Simulation summary

C<sub>6</sub>Cl<sub>2</sub>N<sub>4</sub>S<sub>2</sub> (P2<sub>1</sub>/c), at 2 GPa
functional: DD-RSH-CAM
computed band gap: 2.54 eV

Yb<sub>2</sub>Sc<sub>2</sub>O (P4/mmm), at 8 GPa
functional: r²SCAN-L
density of states within about 0.2 eV of the Fermi level: 1.198 states/eV per atom

BaSr2ZnSb2O (I4mm)
functional: v2-sregTM
density of states within about 0.2 eV of the Fermi level: 0.366 states/eV per atom

Cd<sub>3</sub>STe<sub>2</sub> (Imm2)
functional: DFT-r2SCAN
density: 5.447 g/cm³
mean distance to the nearest neighbour: 2.652 Å
lattice constant a: 4.484 Å
lattice constant b: 13.47 Å
lattice constant c: 6.303 Å
mean distance from the Cd site to its 4 nearest neighbours: 2.747 Å

GeSiC (I-4m2)
functional: PET-OMAD-S (machine-learned potential)
formation energy: 0.29 eV/atom

Pt4CoAl5 (P4/mmm), +3% shear strain between [001] and [100]
functional: DFT-HSE06
computed band gap: 0.00 eV

KYCoCl<sub>6</sub> (P312)
functional: PET-OMat-S (machine-learned potential)
lowest optical phonon at the zone centre (negative if imaginary): 51.06 cm⁻¹

PbBi<sub>2</sub>ZrO<sub>6</sub> (R3)
functional: MACE-MPA-0+D3(BJ) (machine-learned potential)
lowest optical phonon at the zone centre (negative if imaginary): 70.75 cm⁻¹

Sr<sub>2</sub>PtI (P2<sub>1</sub>/m)
functional: PET-OMat-S (machine-learned potential)
remark: without LO-TO splitting
highest zone-center phonon: 144 cm-1

V<sub>3</sub>Zn (Pm-3m)
functional: DFT-r2SCAN
density: 6.745 g/cm³
mean distance to the nearest neighbour: 2.668 Å
lattice constant a: 3.773 Å
mean distance from the Zn site to its 12 nearest neighbours: 2.668 Å

Co5Cu (P-6m2)
functional: PET-OMat-S (machine-learned potential)
volume: 11.0 Å³/atom

C<sub>3</sub>Si (Pmma), +3% biaxial strain in the (001) plane
functional: DFT-HSE06
longest distance from C to its first shell of neighbours: 1.838 Å
strain normal to the (001) plane: -1.285 %